Simulation summary

## Ti3Al in P63/mmc, +1% uniaxial strain along [0001], other dimensions held
EAM (force field) results
energy relative to the unstrained cell: 1.165 meV/atom
uniaxial stress, positive in tension: 2.133 GPa

## ZrNbO4 in R-3m, no. 166, ε = -2.25% along [11-20], all other strain components zero
PET-OMat-S (machine-learned potential) results
energy relative to the unstrained cell: 6.889 meV/atom
uniaxial stress, positive in tension: -9.451 GPa

## BaSrHfZrO6 in Pmmm, no. 47, uniaxially strained by -0.5% along [001]
r²SCAN results
energy relative to the unstrained cell: 0.277 meV/atom
uniaxial stress, positive in tension: -1.227 GPa

## NiCu2Zn in P4/mmm, -1.6% biaxial strain in the (001) plane
CHGNet 0.3.0 (machine-learned potential) results
energy relative to the unstrained cell: 2.694 meV/atom
mean in-plane stress, positive in tension: -2.482 GPa

## MnFePt2 in I-4m2, no. 119, uniaxially strained by -0.5% along [001]
MACE-MPA-0 (machine-learned potential) results
energy relative to the unstrained cell: 0.184 meV/atom
uniaxial stress, positive in tension: -0.823 GPa

## caesium chloride in Pm-3m, no. 221, biaxially strained by -1.5% in the (110) plane
LDA results
energy relative to the unstrained cell: 2.516 meV/atom
mean in-plane stress, positive in tension: -0.819 GPa

## Ca2H2ClBr in P4mm, no. 99, -3% equibiaxial strain in (001), other strain components zero
optB88-vdW results
energy relative to the unstrained cell: 12.48 meV/atom
mean in-plane stress, positive in tension: -3.984 GPa

## niobia in Pbam, no. 55, uniaxially strained by +0.5% along [010]
CHGNet 0.3.0 (machine-learned potential) results
remark: doubtful: it relaxed to a cell whose proportions differ from the given one's by over 8%
energy relative to the unstrained cell: 0.019 meV/atom
uniaxial stress, positive in tension: 0.050 GPa

## Au3Cu in Pm-3m, +0.5% biaxial strain in the (001) plane
EAM (force field) results
energy relative to the unstrained cell: 0.259 meV/atom
mean in-plane stress, positive in tension: 0.520 GPa

## FeCoSi4 in R-3m, no. 166, ε = +2.4% along [1-100], all other strain components zero
PBEsol results
remark: doubtful
energy relative to the unstrained cell: 5.490 meV/atom

## Ga5AlPAs5 in P3m1, no. 156, uniaxially strained by +1.5% along [1-100]
GFN1-xTB (tight binding) results
energy relative to the unstrained cell: 1.275 meV/atom
uniaxial stress, positive in tension: 1.201 GPa

## NbS2Cl2 in C2/m, -1.2% uniaxial strain along [001]
MACE-MPA-0+D3(BJ) (machine-learned potential) results
energy relative to the unstrained cell: 0.427 meV/atom
uniaxial stress, positive in tension: -0.537 GPa

## Cd6S3Se2Te in Cm, no. 8, ε = -1.5% along [001], all other strain components zero
Stillinger-Weber (force field) results
energy relative to the unstrained cell: 1.854 meV/atom
uniaxial stress, positive in tension: -1.480 GPa

## Ruddlesden-Popper distrontium stannate in I4/mmm, no. 139, biaxially strained by -0.5% in the (001) plane
rigid-ion Morse (force field) results
energy relative to the unstrained cell: 0.549 meV/atom
mean in-plane stress, positive in tension: -1.185 GPa

## GaAlSb2 in P3m1, -4.5% biaxial strain in the (11-20) plane, other dimensions held
LDA results
energy relative to the unstrained cell: 53.91 meV/atom
mean in-plane stress, positive in tension: -7.403 GPa

## Sr3ReH7 in P63/mmc, no. 194, uniaxially strained by +1.5% along [0001]
MACE-MPA-0 (machine-learned potential) results
energy relative to the unstrained cell: 0.782 meV/atom
uniaxial stress, positive in tension: 1.060 GPa

## AuIn2Sn2 in Aea2, +1.5% biaxial strain in the (001) plane
MACE-MPA-0 (machine-learned potential) results
energy relative to the unstrained cell: 1.575 meV/atom
mean in-plane stress, positive in tension: 0.638 GPa

## Sr2GaAl2Ge in Pmm2, no. 25, biaxially strained by +0.75% in the (100) plane
PET-OMat-S (machine-learned potential) results
energy relative to the unstrained cell: 0.854 meV/atom
mean in-plane stress, positive in tension: 0.692 GPa

## HfAsI in P3m1, +2% biaxial strain in the (0001) plane, other dimensions held
PET-OMAD-S+D3(BJ) (machine-learned potential) results
energy relative to the unstrained cell: 7.098 meV/atom
mean in-plane stress, positive in tension: 2.154 GPa

## Ge3Si2 in R3m, no. 160, biaxially strained by -0.8% in the (0001) plane
Tersoff (force field) results
energy relative to the unstrained cell: 1.721 meV/atom
mean in-plane stress, positive in tension: -1.618 GPa

## hcp cobalt metal in P63/mmc, no. 194, biaxially strained by -1.6% in the (0001) plane
PET-OMat-S (machine-learned potential) results
energy relative to the unstrained cell: 6.079 meV/atom
mean in-plane stress, positive in tension: -5.205 GPa

## CuPt-type InGaP2, biaxially strained by -2% in the (0001) plane
LDA results
energy relative to the unstrained cell: 9.157 meV/atom
mean in-plane stress, positive in tension: -3.444 GPa

## Ba2ZrSnO6 in P4/mmm, no. 123, biaxially strained by -0.5% in the (001) plane
rigid-ion Morse (force field) results
energy relative to the unstrained cell: 0.822 meV/atom
mean in-plane stress, positive in tension: -1.855 GPa

## Al4Hf3C6 in R-3m, +0.75% biaxial strain in the (0001) plane
PBEsol results
energy relative to the unstrained cell: 2.044 meV/atom
mean in-plane stress, positive in tension: 3.651 GPa